ordered Al0.5Ga0.5 (space group P4/mmm, tetragonal) was studied in PBEsol, where its density of states within about 0.2 eV of the Fermi level equals 0.395 states/eV per atom and its mean Fermi velocity equals 14.49 10⁵ m/s.

Within LDA, In2Ag2PF (space group P4mm, tetragonal) (under 10 GPa) is found to have a density of states within about 0.2 eV of the Fermi level of 0.275 states/eV per atom.

GeSi4C5 (space group R3m) (at 1.5 GPa) was studied in LDA (remark: doubtful), where its density of states within about 0.2 eV of the Fermi level equals 0.186 states/eV per atom.

rutile chromium dioxide (space group P4_2/mnm, tetragonal) (+0.5% strain applied along the [001] axis) was studied in PBEsol, where its density of states within about 0.2 eV of the Fermi level equals 0.253 states/eV per atom, its spin polarisation near the Fermi level equals 100 %, its largest spin moment on one atom equals 1.718 μB, its energy relative to the unstrained cell equals 0.242 meV/atom and its uniaxial stress, positive in tension equals 1.834 GPa.